Q: What does MACE-MPA-0 (machine-learned potential) give for CsScH2P2O8 [P21/c, no. 14] (+4.5% uniaxial strain parallel to [100])?
A: The elastic strain energy is 6.981 meV per atom and the uniaxial stress (tension positive) is 3.772 GPa.

Q: What does PET-OMat-S (machine-learned potential) give for the Hf-Ga compound Hf2Ga3 [Cmcm, no. 63] (-0.75% uniaxial strain parallel to [010])?
A: The elastic strain energy is 0.332 meV per atom and the uniaxial stress (tension positive) is -0.451 GPa.

Q: What does PET-OMAD-S (machine-learned potential) give for the In-Bi compound InBi [P-6m2, no. 187] (+1% uniaxial strain parallel to [0001]) (remark: doubtful: it relaxed to a cell whose proportions differ from the given one's by over 8%)?
A: The elastic strain energy is 0.305 meV per atom and the uniaxial stress (tension positive) is 0.368 GPa.

Q: What does PET-OMat-S (machine-learned potential) give for Na2SeO4 [Cmcm, no. 63] (+1.5% uniaxial strain parallel to [010])?
A: The elastic strain energy is 0.629 meV per atom and the uniaxial stress (tension positive) is 0.900 GPa.

Task: estimate the rigid-ion Morse (force field) result for brookite TiO2 ([100] axis strained by +1.5%, remaining dimensions unchanged).
Answer: elastic strain energy 2.556 meV per atom and uniaxial stress (tension positive) 4.912 GPa

Q: What does MACE-MPA-0 (machine-learned potential) give for LaRh2O6 [P-31m] (+2.4% biaxial strain in the (10-10) plane, other dimensions held)?
A: The elastic strain energy is 13.28 meV per atom and the half-trace of the in-plane stress tensor (compression negative) is 6.100 GPa.

Task: estimate the r²SCAN+D3(BJ) result for HgI (mercury iodide) [I4/mmm, no. 139] ((001) biaxial strain, ε_∥ = -3%, ε_⊥ = 0).
Answer: elastic strain energy 7.170 meV per atom and half-trace of the in-plane stress tensor (compression negative) -1.156 GPa

Q: What does GFN1-xTB (tight binding) give for In2GaAlN4 (indium gallium aluminum nitride) [Imm2, no. 44] ((001)-plane biaxial strain: -1%)?
A: The elastic strain energy is 0.939 meV per atom and the half-trace of the in-plane stress tensor (compression negative) is -0.972 GPa.

Task: estimate the MACE-MPA-0 (machine-learned potential) result for Ba3SrPd4Te4 (barium strontium palladium telluride) [C2, no. 5] ((010)-plane biaxial strain: +1.5%).
Answer: elastic strain energy 3.039 meV per atom and half-trace of the in-plane stress tensor (compression negative) 1.053 GPa

Task: estimate the PET-MAD-S 1.6 (machine-learned potential) result for Ga6As3P2Sb [Cm, no. 8] (+2% uniaxial strain parallel to [001]).
Answer: elastic strain energy 3.368 meV per atom and uniaxial stress (tension positive) 2.325 GPa

Q: What does MACE-MPA-0 (machine-learned potential) give for Cu3TaS3Te [R3m] (+2% uniaxial strain along [1-100])?
A: The elastic strain energy is 1.428 meV per atom and the uniaxial stress (tension positive) is 1.001 GPa.

Q: What does EAM (force field) give for the Fe-Ni-Cu compound Fe2Ni3Cu [P4/mmm, no. 123] ((110)-plane biaxial strain: -1.5%)?
A: The elastic strain energy is 2.255 meV per atom and the half-trace of the in-plane stress tensor (compression negative) is -2.231 GPa.